Computed values

Crystal; Symmetry; System; Theory; Remark; Result
monoclinic Bi2Si2O7; No. 12; point defect O(i); r2SCAN with HSE06 band edges; -; PL band width W(300 K) for electron capture by the -1 state 0.70 eV
orthorhombic Mg2GeS4; No. 62; point defect Fe(Mg), Wyckoff site 4a, x = 0, y = 0, z = 0; HSE06 hybrid DFT; -; "(+/0) donor level above the valence band 0.79 eV; (+/0) donor level below the conduction band 2.70 eV; (0/-) acceptor level above the valence band 3.46 eV; (0/-) acceptor level below the conduction band 0.04 eV"
orthorhombic CaMnO3(001) surface; No. 62; top layer 2 O, then O, from the bulk band edges; HSE06 hybrid DFT; -; electron affinity (EA) 4.79 eV
orthorhombic SrThBr6; No. 51; point defect Se(Br), 4i position, fractional coordinates 0.07, 0, 0.86; r2SCAN+rVV10 with HSE06 band edges; -; "(2+/+) double donor level above the valence band 0.03 eV; (2+/+) double donor level below the conduction band 3.78 eV; (+/0) donor level above the valence band 1.19 eV; (+/0) donor level below the conduction band 2.62 eV; (0/-) acceptor level above the valence band 1.52 eV; (0/-) acceptor level below the conduction band 2.29 eV"
trigonal Co2Ga2Sn(01-11) surface; No. 164; top layer Ga, then Co; r2SCAN meta-GGA; -; direction-averaged surface stress (tensile positive) 1.0 N/m
tetragonal BaPt2S3; No. 92; vanadium incorporated on the Pt sublattice; HSE06 hybrid DFT; -; "(+/0) donor level above the valence band 0.46 eV; (+/0) donor level below the conduction band 1.61 eV; (0/-) acceptor level above the valence band 2.05 eV; (0/-) acceptor level below the conduction band 0.02 eV"
antiperovskite Sr3GeO; No. 62; point defect F(O); r2SCAN+rVV10 with HSE06 band edges; -; "(+/0) donor level above the valence band 0.73 eV; (+/0) donor level below the conduction band 0.01 eV"
AgAuO2; P21/c; interstitial Au; DD-RSH-CAM; further charges may be stable; "(+/0) donor level above the valence band 2.21 eV; (+/0) donor level below the conduction band 0.08 eV"
tetragonal GeS2; No. 122; point defect S(i), at the chemical potential limit most favorable to the defect; r2SCAN with HSE06 band edges; further charges may be stable; defect formation energy at mid-gap 0.97 eV
Zr3PdPt2In2Ga; Amm2; (102) surface, ending in PdGa over Zr; r2SCAN meta-GGA; -; WF 4.35 eV
tetragonal Ba3Sn2; No. 96; point defect Sb(Sn); HSE06 hybrid DFT; further charges may be stable; "(+/0) donor level above the valence band 0.73 eV; (+/0) donor level below the conduction band 0.02 eV"
orthorhombic HfCoP(100) surface; No. 62; top layer P, then Co; r2SCAN meta-GGA; -; direction-averaged surface stress (tensile positive) 1.4 N/m
tetragonal LaMnIrGe2(103) surface; No. 119; top layer Mn, then Ge; r2SCAN meta-GGA; -; WF 3.51 eV
orthorhombic BiMg2O2(PO4); No. 63; Bi and Mg on each other's sites, charge: 0; r2SCAN meta-GGA; -; total energy change on exchanging the positions of two nearby atoms 2.18 eV
rhombohedral Y6SbO12(0001) surface; No. 148; top layer 3 O, then 3 O and 3 Y; r2SCAN meta-GGA; -; surface formation energy 0.95 J/m2
La5AuSe4; Immm; (011) surface, ending in half a plane of Au over La; r2SCAN+rVV10; -; surface formation energy 1.03 J/m2